According to LAK, a sheet of WMoO6 (space group Pmc21) (1 layer) (remark: doubtful: it includes the strain energy of another functional's geometry) has a heat of formation of -2.22 eV/atom.
At the PBE level, cubic CsKAgInCl6 (space group F-43m, no. 216) (remark: doubtful: it includes the strain energy of another functional's geometry) shows a heat of formation of -1.38 eV/atom.
According to rev-vdW-DF2, monoclinic W4S3Te5 (space group Cm, no. 8) has a heat of formation of -0.34 eV/atom.
At the PBE+D3 level, monoclinic In3GaS4 (space group Pm, no. 6) (remark: doubtful: it includes the strain energy of another functional's geometry) shows a heat of formation of -0.61 eV/atom.
According to PET-OMat-S (machine-learned potential), rhombohedral Zr3Si3N8 (space group R3, no. 146) has a heat of formation of -1.16 eV/atom.
According to revPBE, orthorhombic Ti2Ni2GeSi (space group Pmn2_1, no. 31) (remark: doubtful: it includes the strain energy of another functional's geometry) has a heat of formation of -0.72 eV/atom.
According to PET-OMat-S (machine-learned potential), Al2InGa3N6 (space group C2/m) has a heat of formation of -0.32 eV/atom.
At the PBE level, tetragonal NbP (space group I4_1md, no. 109) (remark: doubtful: it includes the strain energy of another functional's geometry) shows a heat of formation of -1.02 eV/atom.
According to LDA, tetragonal K4Mg4Sb3As (space group I4mm, no. 107) has a heat of formation of -0.69 eV/atom.
According to PET-OMAD-S (machine-learned potential), trigonal PtAuSn2 (space group P-3m1, no. 164) has a heat of formation of -0.40 eV/atom.
According to MACE-MPA-0 (machine-learned potential), rhombohedral PtCoSi4 (space group R-3m, no. 166) has a heat of formation of -0.46 eV/atom.
According to PBE+D3(BJ), a two-dimensional structure of rhombohedral CdCl2 (space group R-3m, no. 166) (1-layer) has a heat of formation of -1.16 eV/atom.
At the r²SCAN level, trigonal AuAlTe2 (space group P3m1, no. 156) (remark: doubtful: it includes the strain energy of another functional's geometry) shows a heat of formation of -0.23 eV/atom.
According to SevenNet-0 (machine-learned potential), monoclinic CdMgZn3O5 (space group Cm, no. 8) has a heat of formation of -1.61 eV/atom.
According to r²SCAN, orthorhombic ZrPtS4 (space group Imma, no. 74) has a heat of formation of -1.04 eV/atom.
According to r2SCAN+rVV10, a two-dimensional structure of orthorhombic SnMoS4 (space group Pmmn, no. 59) (1-layer) (remark: doubtful: it includes the strain energy of another functional's geometry) has a heat of formation of -0.38 eV/atom.